Computed values

The (100) surface of BaMg2AgGa (space group I4mm) (9.3 Å film) was studied in HSE06, where its WF equals 3.12 eV. The neutral hydrogen interstitial in LaTa₄O₁₂ (space group Im3̄m) (34-atom cell) was studied in r2SCAN, where its displacement d_max of the most displaced host atom equals 0.123 Å. Fe₂CoAl₄ (space group I4/mmm) was studied in r2SCAN (remark: doubtful: the average over energy may be far from the value at the Fermi level itself, and can even change the other way), where its density of states N(E) averaged over approximately EF ± 0.4 eV equals 0.694 states/eV per atom. Within HSE06, a neutral missing nickel atom in Sr₄NiO₆ (space group R3̄c) (44-atom cell, from the pure elements) (remark: doubtful: it includes the strain energy of another functional's geometry) is found to have a formation enthalpy of 7.64 eV. Within r2SCAN, Pd2Ag2Zn (space group I4/mmm) is found to have an average volume per atom of 15.4 Å^3/atom. Within HSE06, the (100) surface of Sn2SiGe3 (space group I-4m2) (4.2 Å film, hydrogen-capped) (remark: doubtful: this k-mesh is coarse for a metal) is found to have an electron affinity χ of 3.27 eV. Within PBEsol, a substitutional nickel impurity at the platinum site in FePtSb₆ (space group C2/m) (1 in 4) is found to have a calculated energy separation between the highest filled and lowest empty states of 0.040 eV. A two-dimensional (2D) nanosheet of Si₂Se (space group Cmcm) (1 layer) was studied in LDA, where its cleavage energy equals 0.23 J m-2. Within HSE06+D3(BJ), a neutral Sn interstitial in ZrSnS4 (space group C2/m) (36-atom cell, from the pure elements) (remark: doubtful: it includes the strain energy of another functional's geometry) is found to have a formation enthalpy of 0.81 eV. Within PBEsol, the (101̄0) face of La₃PdSn₃Ge₂ (space group P6̄2m) (6.6 Å film) is found to have a WF of 2.58 eV. A neutral missing sulfur atom (site 1 of 4) in ordered Cd₀.₂₅Zn₀.₇₅S (space group R3m) (32-atom cell) was studied in r2SCAN, where its average outward movement of the atoms coordinating the defect site equals -0.188 Å and its displacement d_max of the most displaced host atom equals 0.652 Å. Within HSE06, TiNiGe2 (space group P4/nmm) (remark: doubtful: it includes the strain energy of another functional's geometry) is found to have an E_f of -0.45 eV/atom.